First-principles data

formula	space group	case	method	remark	result
sinoite (disilicon dinitride oxide)	-	boron at an interstitial site, minimum-energy geometry along the jump path	GGA-PBEsol	not checked against measurements	relaxation volume (charge state -1, electron reservoir at the VBM) 12.0 Å^3; relaxation volume for q = -1, EF at the CBM 1.7 Å^3
Al7ScN8	Cm, #8	hydrogen at an interstitial site, alloy with an ordered atomic arrangement	HSE	a lower state may be missing; the host's gap may be too narrow	(+/−) CTL above the VBM 3.33 eV; (+/−) CTL below the CBM 2.05 eV
OH-terminated SiO2(101) (α-cristobalite, single silanols, 4.9 OH nm⁻²)	-	etch step (*O)Si(OH)3 + H2O(g) → *OH + Si(OH)4(g) (H2O breaking the last Si-O back bond; once the site has reacted with 2 H2O), cell area 1.63 nm²	transition-state theory on HSE06-D3(BJ)//r2SCAN+rVV10 with a CCSD(T) cluster correction	r2SCAN+rVV10 missed its lab check on barriers; a higher saddle may lie on the way	log10 of the rate of passage through the TS in s⁻¹ per free site from the gas-phase reactant at 1 Torr and 25 °C -17.7; log10 of the rate of passage through the TS in s⁻¹ per free site from the gas-phase reactant at 1 Torr and 250 °C -9.3; log10 of the rate of passage through the TS in s⁻¹ per free site from the gas-phase reactant at 1 Torr and 600 °C -4.8; log10 of the rate constant in s⁻¹ for passage from the adsorbed state through the TS at 25 °C -17.6; log10 of the rate constant in s⁻¹ for passage from the adsorbed state through the TS at 250 °C -4.5; log10 of the rate constant in s⁻¹ for passage from the adsorbed state through the TS at 600 °C 2.5
HNO3/Cu(111), clean surface	-	coverage 1.14 per nm², reacted: split into NO2 (on Cu) and OH (on Cu), 1 N-O bond opened	rev-vdW-DF2	the same calculation in r2SCAN+rVV10 missed its lab check; other products may be lower	E_ads for reactive adsorption from the gas phase (negative if exothermic) -2.25 eV
COOH* → COH* + O* on Mo(110)	-	-	harmonic transition-state theory on optB88-vdW//rev-vdW-DF2	the same calculation in rev-vdW-DF2 missed its lab check on barriers	log10 of the forward rate constant in s⁻¹ at 200 °C 10.4; log10 of the forward rate constant in s⁻¹ at 300 °C 10.9; log10 of the forward rate constant in s⁻¹ at 400 °C 11.3; log10 of the site-normalized backward rate constant in s⁻¹ at unit coverages, 300 °C -2.9
wurtzite gallium nitride	P63mc, #186	nitrogen antisite on the gallium site, charge +3, spin 1/2, about Cs symmetry, nucleus: N with 4 Ga at 1.93 to 1.96 Å, 2.98 Å from the atom with the most spin, mean of 2 alike	HSE	-	¹⁴N isotropic hyperfine coupling constant 4.22 MHz; b(¹⁴N) in A∥ = a + 2b 2.37 MHz; CQ(¹⁴N) 0.16 MHz; quadrupole asymmetry parameter 0.32; Voronoi atomic spin population ρ 0.041 electrons; net s-electron spin within the atom's projector augmented-wave sphere 0.002 electrons
rearranged form of fluorinated rutile TiO2(110), with terminal F and bridging F, after replacing 3.5 O per nm² by 2 F each	-	reaction O(surface) + F2(g) → 2 F(surface) + 1/2 O2(g), 1.15 nm² cell	r2SCAN+rVV10	not checked against measurements; a rebuilt layer, which a real surface needn't reach; sensitive to the slab's thickness	average reaction energy from zero to this coverage -4.12 eV
Hf-doped rocksalt Al0.67Sc0.33N with Hf on 12.5% of cation sites and charge-compensating cation vacancies on 4.17%	-	no applied stress, one SQS realization with cell contents Al24Sc16Hf6N48	GGA-PBEsol	the same calculation in r2SCAN+rVV10 missed its lab check	energy relative to the wurtzite phase -36.3 meV per formula unit